DFT results

Q: What does r2SCAN meta-GGA give for SmPdPb (space group P-62m) (remark: metallic, and in good metals electrons carry most of the heat)?
A: The Pugh's ductility index (B/G) is 2.58, the v_l is 3.52 km s⁻¹, the shear sound velocity is 1.78 km s⁻¹, the average sound speed v_avg is 2.00 km s⁻¹, the Debye temperature (Θ_D) is 208 K and the minimum lattice contribution to the thermal conductivity is 0.48 W m⁻¹ K⁻¹.